First-principles data

DFT-PBEsol run on NbMoCN in No. 11 finished: Debye temperature from elastic wave velocities = 611.2 K
DFT-PBEsol run on CuPdAg4 in C2/m finished: Debye temperature from elastic wave velocities = 252.1 K